| Crystal | Method | Remark | Energy of the proposed path's top above the separately adsorbed reactants [eV] |
|---|---|---|---|
| reaction ScBr3* + SiH3* → ScBr2* + SiH3Br* on Sc/Si-terminated ScSi(010) (axes c < a < b) | optB88-vdW//rev-vdW-DF2 | the same calculation in rev-vdW-DF2 missed its lab check; no saddle, and the path may rise further | 2.04 |
| H2O* + I* -> HI* + OH* on Pt (111) | optB88-vdW//rev-vdW-DF2 | the same calculation in rev-vdW-DF2 missed its lab check; probably too high; no saddle, and the path may rise further; the top lies below the separated reactants or products | 2.07 |
| reaction Ti(CH3)Cl3* + H* → Ti(CH3)Cl2* + HCl* on the Si/Ti-terminated Ti5Si3(0001) surface | RPBE//rev-vdW-DF2 | the program warned about an electronic state; probably too high; no saddle, and the path may rise further | 3.62 |
| reaction of adsorbed Ta(CH3)3(NH2)Cl2 with adsorbed H to form adsorbed Ta(CH3)2(NH2)Cl2 and CH4 on the N-terminated (10-11) surface of ε-TaN | RPBE//rev-vdW-DF2 | a bond is so stretched that an adsorbate may be little more than its pieces; a pose with a barely broken bond is lower; the barrier may be far too high, as the path may not begin at the reactant's lowest pose; the path may not begin at the reactant's pose; no saddle, as the path falls straight to the products | 1.32 |